First-principles data

Calculations on ordered In$_{0.5}$Ga$_{0.5}$Se$_{0.75}$Te$_{0.25}$ (P3m1, #156) (+3.6% shear strain between [11-20] and [0001]) with HSE yield a calculated band gap of 0.6 eV.
Calculations on Li$_7$TaO$_6$ (R3, #146) with vdW-DF2 yield a calculated band gap of 4.5 eV.